First-principles data

Calculations on AgCuHgGeS4 (I-4) with HSE yield a calculated minimum direct energy gap of 1.04 eV and a calculated band gap including spin-orbit coupling of 1.03 eV.
Calculations on Ba3Sb2O (Pbam) with HSE yield a calculated minimum direct energy gap of 1.04 eV.
Calculations on Ga4GeSb2Te (I-4) with HSE yield a calculated minimum direct energy gap of 0.99 eV and a calculated band gap including spin-orbit coupling of 0.78 eV.
Calculations on Sr3Sn2O7 (Cmcm) with HSE yield a calculated minimum direct energy gap of 4.21 eV and a calculated band gap including spin-orbit coupling of 4.09 eV.
Calculations on Y2SiO5 (C2/c) with HSE yield a calculated minimum direct energy gap of 6.25 eV, a calculated band gap including spin-orbit coupling of 6.21 eV, a density ρ of 4.19 g/cc and an energy above the convex hull of competing phases of 27 meV/atom. When Y2SiO5 (phase not stated) is measured, the density is 4.49 g/cm³.
With r2SCANh, we obtain for åkermanite-type Sr2CoSi2O7 a calculated minimum direct energy gap of 3.87 eV, a calculated band gap including spin-orbit coupling of 3.79 eV, a density ρ of 4.04 g/cc and an energy above the convex hull of competing phases of -15 meV/atom.
With HSE, we obtain for Sr2ZnAsN (P21/m) a calculated minimum direct energy gap of 1.60 eV.
With r2SCAN+rVV10, we obtain for BaPd2S4 (P21/m) a calculated minimum direct energy gap of 1.26 eV.